DFT results

* BaMnO6Os (P312, trigonal), spins 120° spiral: DFT (PBEsol) largest on-site spin moment 2.384 μB, E − E(FM start) 38.93 meV per Mn atom
* ordered Al0.6Ga0.4N (I-4m2, tetragonal): SevenNet-l3i5 (machine-learned potential) elastic stiffness c44 155.5 GPa, Poisson's ratio (Voigt–Reuss–Hill average) 0.267, hardness (Vickers, empirical estimate) 15.67 GPa, longitudinal wave velocity of the polycrystalline aggregate 8.652 km/s, shear sound speed (polycrystalline) 4.879 km/s, elastic Debye temperature θD 725.1 K
* CuLa3PbS7 (P63, hexagonal): DFT (PBEsol) hole eff. mass (directional harmonic avg.) 1.078 m0, G_VRH 29.11 GPa, VRH Young's modulus 75.10 GPa, elastic stiffness c11 107.5 GPa, elastic stiffness c12 37.57 GPa
* AgSb2Te4 (P3m1, trigonal): DFT (r2SCAN) calculated bandgap energy 0.00 eV
* ordered Sn0.1875Ge0.75Si0.0625 (R3m, rhombohedral): SevenNet-l3i5 (machine-learned potential) minimum optical phonon frequency ω_min at the Γ point (imaginary modes negative) 22.46 1/cm
* Fe3Pt (P2/m, monoclinic): DFT (r2SCAN) N(E) within ~0.2 eV of EF 0.583 states/eV per atom, average electron speed at the Fermi level 4.477 10⁵ m/s, spin polarisation of the electronic states near the Fermi level -54.87 %, largest on-site spin moment 2.978 μB [experimental value: Fe3Pt (ordered fcc, Pm-3m): ordered moment = 2.7 μB (for Fe)]
* GeTi2C2Sn (I-4m2): DFT-LDA (remark: doubtful: it includes the strain energy of another functional's geometry) formation enthalpy 0.48 eV/atom
* Al8Ir3Pt2Rh3 (Fmm2, orthorhombic), Fmm2 order with 57% unlike pairs: hybrid DFT (HSE06) (remark: doubtful: it includes the strain energy of another functional's geometry) formation enthalpy -1.20 eV/atom
* Co5Pd3 (Pmm2, orthorhombic): DFT (r2SCAN) N(E) within ~0.2 eV of EF 0.658 states/eV per atom, spin polarisation of the electronic states near the Fermi level -61.06 %, largest on-site spin moment 2.077 μB
* CdLi2S2SiTe2 (C2, monoclinic): PET-OMat-S (machine-learned potential) formation enthalpy -0.75 eV/atom
* C12H8N2O4 (P-1, triclinic): r2SCAN+D4 (remark: doubtful) hole eff. mass (directional harmonic avg.) 4.648 m0
* AlCuSTe (P1, triclinic): DFT (PBEsol) (remark: doubtful: it relaxed to a cell whose proportions differ from the given one's by over 8%) energy relative to the ordered I212121 structure 38.37 meV atom⁻¹
* CrNiPdPt (P2/m, monoclinic): DFT (PBEsol) (remark: not the ground state) formation enthalpy 0.05 eV/atom
* GeMgSe2 (P4/mmm, tetragonal): DFT (PBEsol) mean atomic volume 20.9 A^3/atom
* Ba3FeRuO8 (R3m): DFT (PBEsol) net magnetic moment μ 0.37 μ_B/atom
* C7H3F2N (P21/m, monoclinic), at 3 GPa: r2SCAN+D3(BJ) (remark: doubtful) hole eff. mass (directional harmonic avg.) 2.352 m0
* N (Immm, orthorhombic), at 4.5 GPa: r2SCAN+D3(BJ) absorption edge at α = 10 μm⁻¹ 7.540 eV, R(589 nm) 5.106 %, index of refraction at 589 nm 1.584, extinction coefficient k at 589 nm 0.000, index of refraction at 193 nm 1.824, extinction coefficient k at 193 nm 0.000 [experimental value: N2 (solid) at ambient pressure: refractive index = 1.22 (at 488 nm, 60 K)]
* Br2FeI2Li (C2, monoclinic), +1.5% biaxial strain in the (001) plane: WC largest on-site spin moment 3.530 μB
* Ba4I2PbSe (P2/m, monoclinic), -1.5% biaxial strain in the (001) plane: DFT (r2SCAN) R(589 nm) 23.58 %, index of refraction at 589 nm 2.496, extinction coefficient k at 589 nm 0.918, index of refraction at 193 nm 1.751, extinction coefficient k at 193 nm 1.392
* Al2LaLi3 (P6/mmm, hexagonal), +1% uniaxial strain along [11-20]: DFT-LDA (remark: doubtful: the cells may differ in a second way, such as a distortion that only some of them made, so their differences needn't come from the stated change) N(E) within ~0.2 eV of EF 0.717 states/eV per atom
* Al4CoNi2Pt (I4mm, tetragonal): DFT (r2SCAN) bulk elastic modulus 186 GPa
* Ag3CdIn4La4Mg4 (P-43m, cubic): GAM N(E) within ~0.4 eV of EF 0.781 states/eV per atom
* Nb5S2 (I4/mmm, tetragonal): HSE06+D3(BJ) mean atomic volume 15.9 A^3/atom
* FeB (Pnma), spins up-up-down-down: DFT (PBEsol) net magnetic moment μ 0.00 μ_B/atom [experimental value: FeB (Pnma): saturation moment per atom = 0.56 μB (extrapolated to 0 K)]